When Co$_2$Mn$_3$O$_8$ (space group No. 31) is calculated with r2SCAN+U, the shear modulus G is 68 GPa and the Young's modulus is 180 GPa.
When Ir$_2$NbAl (space group No. 123) is calculated with r2SCAN, the shear modulus G is 142 GPa and the Young's modulus is 362 GPa.
When Y$_2$SiSe (space group No. 63) is calculated with r2SCAN, the shear modulus G is 53 GPa and the Young's modulus is 130 GPa.
We ran r2SCAN+rVV10 on CoSeI (space group No. 59) and found that its shear modulus G is 24 GPa and its Young's modulus is 58 GPa.
When brownmillerite-type Sr$_2$Fe$_2$O$_5$ (space group No. 46) is calculated with r2SCAN+U, the shear modulus G is 57 GPa and the Young's modulus is 149 GPa.
When Mn$_2$Pd$_3$ (space group No. 139) is calculated with r2SCAN, the shear modulus G is 63 GPa and the Young's modulus is 166 GPa.
When CrO(PO$_4$) (space group No. 85) is calculated with r2SCAN+rVV10, the shear modulus G is 47 GPa and the Young's modulus is 110 GPa.
We ran r2SCAN on BaMg$_5$Ga$_3$ (space group No. 63) and found that its shear modulus G is 24 GPa and its Young's modulus is 60 GPa.
We ran r2SCAN+rVV10 on SnSe$_3$ (space group No. 11) and found that its shear modulus G is 15 GPa and its Young's modulus is 37 GPa.
When Li$_3$AuO$_3$ (space group No. 136) is calculated with r2SCAN+rVV10, the shear modulus G is 35 GPa and the Young's modulus is 92 GPa.
We ran r2SCAN on Ca3Ni6RuB2 (space group R-3m) and found that its shear modulus G is 56 GPa and its Young's modulus is 145 GPa.
When elpasolite K$_2$NaInF$_6$ is calculated with r2SCAN, the shear modulus G is 26 GPa and the Young's modulus is 65 GPa.
When Dy2Fe14Al3 (space group R3m) is calculated with r2SCAN, the shear modulus G is 62 GPa and the Young's modulus is 158 GPa.
When Ba$_2$Zn$_6$Ge$_3$ (space group No. 189) is calculated with r2SCAN, the shear modulus G is 33 GPa and the Young's modulus is 83 GPa.
We ran r2SCAN+rVV10 on IrSbSe$_4$ (space group No. 14) and found that its shear modulus G is 19 GPa and its Young's modulus is 51 GPa.
When ThNi$_2$P$_2$ (space group No. 62) is calculated with r2SCAN, the shear modulus G is 59 GPa and the Young's modulus is 156 GPa.
When LaLuAl$_4$ (space group No. 166) is calculated with r2SCAN+rVV10, the shear modulus G is 59 GPa and the Young's modulus is 142 GPa.
We ran r2SCAN+rVV10 on Sc$_3$Pt$_2$ (space group No. 127) and found that its shear modulus G is 26 GPa and its Young's modulus is 73 GPa.
We ran r2SCAN on Ho$_3$ScO$_6$ (space group No. 148) and found that its shear modulus G is 71 GPa and its Young's modulus is 186 GPa.
When Lu2HgO4 (space group C2/m) is calculated with r2SCAN, the shear modulus G is 54 GPa and the Young's modulus is 143 GPa.
When CoNb$_3$S$_6$ (space group No. 182) is calculated with r2SCAN, the shear modulus G is 62 GPa and the Young's modulus is 150 GPa.
We ran r2SCAN on Sc$_2$(SO$_4$)$_3$ (space group No. 148) and found that its shear modulus G is 25 GPa and its Young's modulus is 61 GPa.
When Hf$_2$Zr$_2$N$_3$ (space group No. 12) is calculated with r2SCAN, the shear modulus G is 118 GPa and the Young's modulus is 300 GPa.
We ran PBEsol on Sc$_4$Os$_7$Ge$_6$ (space group No. 229) and found that its shear modulus G is 92 GPa and its Young's modulus is 240 GPa.
We ran r2SCAN+U on Cu$_5$Cr$_2$O$_{10}$ (space group No. 2) and found that its shear modulus G is 35 GPa and its Young's modulus is 90 GPa.
When Zn$_2$MnTa$_2$O$_8$ (space group No. 15) is calculated with r2SCAN, the shear modulus G is 52 GPa and the Young's modulus is 140 GPa.
We ran r2SCAN on Cu3Si (space group P63/mmc) and found that its shear modulus G is 64 GPa and its Young's modulus is 169 GPa.
We ran r2SCAN on LaGaBi$_2$ (space group No. 191) and found that its shear modulus G is 33 GPa and its Young's modulus is 82 GPa.
When Cu$_2$ZnSnTe$_2$S$_2$ (space group No. 5) is calculated with r2SCAN+rVV10, the shear modulus G is 27 GPa and the Young's modulus is 72 GPa.
We ran r2SCAN+rVV10 on calcite-type InBO3 (space group R-3c) and found that its shear modulus G is 78 GPa and its Young's modulus is 205 GPa.
We ran PBEsol on ZrTi3N4 (space group Cmmm) and found that its shear modulus G is 184 GPa and its Young's modulus is 455 GPa.
When Mn$_2$Te$_3$O$_8$ (space group No. 15) is calculated with r2SCAN+U, the shear modulus G is 25 GPa and the Young's modulus is 62 GPa.